Calculated properties

Within PBE, Sr2PbMoO6 (Fm-3m) (remark: doubtful: it includes the strain energy of another functional's geometry) is found to have a formation enthalpy of -2.04 eV per atom.